Simulation summary

GdPSeS3 (P-1, No. 2) by r2SCAN+rVV10 → V/N 24.9 Å³ per atom
Sr2ScInS5 (Cmc2_1, No. 36) by r2SCAN → effective mass of holes in the c direction 0.75 mₑ, mh* (∥ a) 1.5 mₑ, effective mass of holes in the b direction 2.3 mₑ